ZnSnO₃ [C2/m], Bi_Sn, 1/6 substitution
functional: DFT-PBEsol
remark: doubtful
net spin magnetic moment per cell: 0.395 μ_B
largest atomic spin magnetic moment: 0.068 μ_B